Computed values

According to r2SCAN+rVV10, with independent particles, InHo2Te (Fm-3m, no. 225) has an Im(ñ) of the film at 365 nm of 2.40 and a Re(ñ) of the film at 365 nm of 2.08.
According to r2SCAN, with independent particles, AlFe2Ho (Pmma, no. 51) has an Im(ñ) of the film at 365 nm of 2.86 and a Re(ñ) of the film at 365 nm of 2.26.
At the r2SCAN, with independent particles level, Ga2Ag3Ca (Cmmm, no. 65) shows an Im(ñ) of the film at 365 nm of 2.56 and a Re(ñ) of the film at 365 nm of 1.42.
At the r2SCAN+rVV10 with the gap of HSE06, with independent particles level, MgAs2 (P2_1/c, no. 14) shows an Im(ñ) of the film at 365 nm of 1.07 and a Re(ñ) of the film at 365 nm of 3.42.
At the r2SCAN, with independent particles level, rock-salt ScS (Fm-3m) shows an Im(ñ) of the film at 365 nm of 0.22 and a Re(ñ) of the film at 365 nm of 1.75.
According to r2SCAN, with independent particles, Co2Ni4Cu (R-3m) has an Im(ñ) of the film at 365 nm of 3.21 and a Re(ñ) of the film at 365 nm of 1.53.
According to r2SCAN, with independent particles, Dy5AuTl4 (P4/mmm) has an Im(ñ) of the film at 365 nm of 2.64 and a Re(ñ) of the film at 365 nm of 1.72.
According to r2SCAN, with independent particles, Ir5VSc2B2 (P4/mbm, no. 127) has an Im(ñ) of the film at 365 nm of 3.09 and a Re(ñ) of the film at 365 nm of 3.50.